Calculated properties

compound  symmetry  case  theory  remark  result
AlBAs2  R3m  -  DFT-PBEsol  -  mean atomic volume 18.0 Å³/atom
Hf6IrSb2  P31m  -  rMGGAC  -  DOS within ~0.4 eV of EF 0.528 states/eV per atom
AgS2  Cc  Cl_S (site 3 of 4), substitution level 1/32  DFT-HSE06  doubtful  calculated widest gap in the density of states around EF 1.260 eV
TaWCN  P-6m2  neutral V_Ta, 32-atom host supercell  v2-sregTM  -  DOS within ~0.4 eV of EF 0.227 states/eV per atom